Simulation summary

Crystal & System & Theory & Remark & Result \\
\hline
W–O bond cleavage in WO2(OH)-OWO2OH (a cluster model of WO3) by F⁻ in aqueous solution & plus 3 explicit H2O, etchant conc. 1 M, route beginning with attachment of the incoming group to the metal & ωB97M-V/SMD//B3LYP-D4 & this method missed its lab check; includes the metal's uptake of water; the metal may hold too few waters; forms with a further bridge, which can be much lower, were left out & electronic energy of the reactant complex relative to the separated reactants -134.2 kJ/mol; electronic energy of the first transition state relative to the separated reactants (W-F forms) -128.2 kJ/mol; electronic energy of the intermediate relative to the separated reactants (with the bond whole and a new group other than water on the metal) -169.4 kJ/mol \\
Si–O bond cleavage in the low-k organosilicate cluster model Si(CH3)2(OH)–OSi(OH)3 by two HF molecules in aqueous solution & reactants plus 3 explicit H2O, preformed etchant complex conc. 1 M, associative mechanism & ωB97M-V/SMD//B3LYP-D4 & this method missed its lab check & electronic energy of the reactant complex relative to the separated reactants -60.3 kJ/mol; electronic energy of the first transition state relative to the separated reactants (Si-F forms) 0.7 kJ/mol; electronic energy of the intermediate relative to the separated reactants (adduct) -30.1 kJ/mol; electronic energy of the second transition state relative to the separated reactants (Si-O breaks and 2 H transfers) -3.0 kJ/mol; electronic energy of the product complex relative to the separated reactants -55.8 kJ/mol \\
scission of the Si-N bond of SiF3-N(SiH3)2 (a Si3N4 model cluster) by HF2⁻ in aqueous solution & 1 extra explicit H2O, etchant concentration 1 mol/L, stepwise via adduct & ωB97M-V/SMD//B3LYP-D4 & this method missed its lab check; with so few waters the separated reactants lie too high, so the etchant seems too reactive & electronic energy of the reactant complex relative to the separated reactants -23.6 kJ/mol; electronic energy of the first intermediate relative to the separated reactants (adduct) -89.5 kJ/mol; electronic energy of the second transition state relative to the separated reactants (Si-O forms and 2 H transfers) -48.8 kJ/mol; electronic energy of the second intermediate relative to the separated reactants (adduct) -109.3 kJ/mol; electronic energy of the third transition state relative to the separated reactants (Si-N breaks) -100.0 kJ/mol; electronic energy of the product complex relative to the separated reactants -143.8 kJ/mol \\
the aqueous oxidation of the Si-H bond of Si(SiH3)3-H (a cluster model of silicon) by HO2⁻ & 6 further explicit waters, etchant at 1 mol/L, one-step oxidation & ωB97M-V/SMD//B3LYP-D4 & this method missed its lab check & electronic energy of the reactant complex relative to the separated reactants -32.9 kJ/mol; electronic energy of the product complex relative to the separated reactants -467.4 kJ/mol \\
HF attack on a Si(OH)3-Ge(SiH3)3 cluster representing SiGe with Si–Ge bond rupture in aqueous medium & 3 extra explicit H2O, [etchant] = 1 M, associative pathway & ωB97M-V/SMD//B3LYP-D4 & this method missed its lab check & electronic energy of the reactant complex relative to the separated reactants -45.8 kJ/mol; electronic energy of the first transition state relative to the separated reactants (Si-F forms) -12.2 kJ/mol; electronic energy of the first intermediate relative to the separated reactants (adduct) -34.6 kJ/mol; electronic energy of the second transition state relative to the separated reactants (Si-Ge breaks) -21.8 kJ/mol; electronic energy of the second intermediate relative to the separated reactants (with the bond broken and a new group on the center) -47.9 kJ/mol; electronic energy of the third transition state relative to the separated reactants (H transfer) -35.2 kJ/mol \\
Zr-O hydrolysis step in acidic wet etching of ZrO2 (modeled by the Zr(OH)3-OZr(OH)3 cluster) with aqueous H3O⁺ & 4 extra explicit H2O, [etchant] = 1 M, hydrolysis pathway & ωB97M-V/SMD//B3LYP-D4 & this method missed its lab check; includes the metal's uptake of water; the metal may hold too few waters; forms with a further bridge, which can be much lower, were left out & electronic energy of the reactant complex relative to the separated reactants -197.8 kJ/mol; electronic energy of the transition state relative to the separated reactants (Zr-O breaks) -140.8 kJ/mol; electronic energy of the product complex relative to the separated reactants -169.9 kJ/mol \\
Si–Si bond rupture in aqueous medium with HF2⁻ as the etching species (silicon represented by the cluster Si(OH)3–SiH2F) & 3 extra explicit H2O, [etchant] = 1 M, associative pathway & ωB97M-V/SMD//B3LYP-D4 & this method missed its lab check & electronic energy of the reactant complex relative to the separated reactants -58.8 kJ/mol; electronic energy of the first transition state relative to the separated reactants (Si-F forms) -31.9 kJ/mol; electronic energy of the first intermediate relative to the separated reactants (adduct) -53.2 kJ/mol; electronic energy of the second transition state relative to the separated reactants (Si-Si breaks) -17.3 kJ/mol; electronic energy of the second intermediate relative to the separated reactants (with the bond broken and a new group on the center) -44.3 kJ/mol; electronic energy of the third transition state relative to the separated reactants (H transfer) -28.1 kJ/mol \\
Si–O bond cleavage in SiF3-OTi(OH)3 (titanium silicate cluster model) by HF2⁻ in aqueous solution & 3 extra explicit H2O, [etchant] = 1 M, associative pathway & ωB97M-V/SMD//B3LYP-D4 & this method missed its lab check; includes the metal's uptake of water; the metal may hold too few waters; forms with a further bridge, which can be much lower, were left out & electronic energy of the reactant complex relative to the separated reactants -86.5 kJ/mol; electronic energy of the first transition state relative to the separated reactants (Si-F forms and H transfer) -69.5 kJ/mol; electronic energy of the first intermediate relative to the separated reactants (adduct) -124.0 kJ/mol; electronic energy of the second transition state relative to the separated reactants (Si-F forms) -91.8 kJ/mol; electronic energy of the second intermediate relative to the separated reactants (adduct) -155.1 kJ/mol; electronic energy of the third transition state relative to the separated reactants (3 H transfers) -89.5 kJ/mol \\
aqueous Si-Si bond cleavage of Si(OH)2-Si by water with H3PO4 assisting, ten-atom silicon cage capped with H, edge site, as on the (100) face (cluster model) & 3 extra explicit H2O, [etchant] = 1 M, associative pathway & ωB97M-V/SMD//B3LYP-D4 & this method missed its lab check & electronic energy of the reactant complex relative to the separated reactants -44.3 kJ/mol; electronic energy of the first transition state relative to the separated reactants (Si-O forms) -2.1 kJ/mol; electronic energy of the first intermediate relative to the separated reactants (adduct) -5.8 kJ/mol; electronic energy of the second transition state relative to the separated reactants (Si-Si breaks and H transfer) 24.7 kJ/mol; electronic energy of the second intermediate relative to the separated reactants (with the bond broken and a new group on the center) 11.0 kJ/mol; electronic energy of the third transition state relative to the separated reactants (H transfer) 18.2 kJ/mol \\
the aqueous cleavage of the Si-O bond of Si(OSiH3)(OH)2-OH (a cluster model of SiO2) by H2F3⁻ & 3 further explicit waters, etchant at 1 mol/L, associative path & ωB97M-V/SMD//B3LYP-D4 & this method missed its lab check & electronic energy of the reactant complex relative to the separated reactants -64.0 kJ/mol; electronic energy of the first transition state relative to the separated reactants (Si-F forms and H transfer) -25.2 kJ/mol; electronic energy of the first intermediate relative to the separated reactants (adduct) -54.7 kJ/mol; electronic energy of the second intermediate relative to the separated reactants (adduct) -64.7 kJ/mol; electronic energy of the second transition state relative to the separated reactants (Si-O breaks) -55.6 kJ/mol; electronic energy of the product complex relative to the separated reactants -78.3 kJ/mol \\
HF attack on a Ge(OH)3-OGe(OH)3 cluster representing GeO2 with Ge–O bond rupture in aqueous medium & 1 extra explicit H2O, etchant concentration 1 mol/L, stepwise via adduct & ωB97M-V/SMD//B3LYP-D4 & this method missed its lab check & electronic energy of the reactant complex relative to the separated reactants -41.4 kJ/mol; electronic energy of the first transition state relative to the separated reactants (Ge-F forms and H transfer) -19.3 kJ/mol; electronic energy of the first intermediate relative to the separated reactants (adduct) -37.8 kJ/mol; electronic energy of the second transition state relative to the separated reactants (H transfer) -37.2 kJ/mol; electronic energy of the second intermediate relative to the separated reactants (adduct) -57.9 kJ/mol; electronic energy of the third transition state relative to the separated reactants (2 H transfers) -18.4 kJ/mol \\
Ge–O bond cleavage in Ge(OH)3-OGe(OH)3 (a cluster model of GeO2) by HF2⁻ in aqueous solution & no extra explicit waters, [etchant] = 1 mol/L, by an associative mechanism & ωB97M-V/SMD//B3LYP-D4 & this method missed its lab check; with so few waters the separated reactants lie too high, so the etchant seems too reactive & electronic energy of the reactant complex relative to the separated reactants -71.0 kJ/mol; electronic energy of the first transition state relative to the separated reactants (Ge-F forms) -61.1 kJ/mol; electronic energy of the intermediate relative to the separated reactants (adduct) -73.8 kJ/mol; electronic energy of the product complex relative to the separated reactants -106.0 kJ/mol \\
aqueous Sn-O scission with the HF/H3O⁺ pair as the etchant (Sn(OH)F2-OSn(OH)3 cluster for SnO2) & with 3 extra waters treated explicitly, 1 mol L⁻¹ preassembled etchant, metal first coordinates the incoming group & ωB97M-V/SMD//B3LYP-D4 & this method missed its lab check; includes the metal's uptake of water; the metal may hold too few waters; forms with a further bridge, which can be much lower, were left out & electronic energy of the reactant complex relative to the separated reactants -238.6 kJ/mol; electronic energy of the intermediate relative to the separated reactants (with the bond whole and a new group other than water on the metal) -271.5 kJ/mol; electronic energy of the second transition state relative to the separated reactants (Sn-O breaks) -210.1 kJ/mol; electronic energy of the product complex relative to the separated reactants -244.9 kJ/mol \\
H3PO4 attack on a Sn(OH)3-OSn(OH)3 cluster representing SnO2 with Sn–O bond rupture in aqueous medium & explicit solvation +1 H₂O, etchant 1 mol·L⁻¹, initial binding of the incoming group at the metal & ωB97M-V/SMD//B3LYP-D4 & this method missed its lab check; includes the metal's uptake of water; the metal may hold too few waters; forms with a further bridge, which can be much lower, were left out & electronic energy of the reactant complex relative to the separated reactants -103.5 kJ/mol; electronic energy of the first transition state relative to the separated reactants (Sn-O forms) -102.7 kJ/mol; electronic energy of the first intermediate relative to the separated reactants (with the bond whole and a new group other than water on the metal) -158.5 kJ/mol; electronic energy of the second transition state relative to the separated reactants (H transfer) -126.7 kJ/mol; electronic energy of the second intermediate relative to the separated reactants (with the bond whole and a new group other than water on the metal) -149.2 kJ/mol; electronic energy of the third transition state relative to the separated reactants (Sn-O breaks) -111.7 kJ/mol \\
aqueous-phase oxidation of SiH2(GeH3)-GeH3 (a cluster representing SiGe) at the Si-Ge bond by the HO2⁻ ion & 2 additional explicit water molecules, 1 M etchant, stepwise oxidation & ωB97M-V/SMD//B3LYP-D4 & this method missed its lab check & electronic energy of the reactant complex relative to the separated reactants -23.4 kJ/mol; electronic energy of the first transition state relative to the separated reactants (Si-O forms) -26.5 kJ/mol; electronic energy of the intermediate relative to the separated reactants (adduct) -43.3 kJ/mol; electronic energy of the second transition state relative to the separated reactants (Ge-O forms, Si-Ge breaks, O-O breaks and H transfer) -3.8 kJ/mol; electronic energy of the product complex relative to the separated reactants -469.5 kJ/mol \\
the aqueous oxidation of the Ge-Si bond of GeH2(SiH3)-SiH3 (a cluster model of SiGe) by H2O2 & 2 further explicit waters, etchant at 1 mol/L, multistep oxidation & ωB97M-V/SMD//B3LYP-D4 & this method missed its lab check & electronic energy of the reactant complex relative to the separated reactants -18.7 kJ/mol; electronic energy of the first transition state relative to the separated reactants (Si-O forms and 2 H transfers) 68.8 kJ/mol; electronic energy of the intermediate relative to the separated reactants (with the bond whole) 68.2 kJ/mol; electronic energy of the second transition state relative to the separated reactants (Ge-O forms, Ge-Si breaks, O-O breaks and H transfer) 90.5 kJ/mol; electronic energy of the product complex relative to the separated reactants -450.6 kJ/mol \\